First-principles data

According to DFT-r2SCAN, TaTe2 (space group No. 139) has an E_form of -0.15 eV atom⁻¹.